| compound | case | theory | WF [eV] |
|---|---|---|---|
| C54 TiGe₂ | (100) face, 5.0 Å film | optB88-vdW | 4.18 |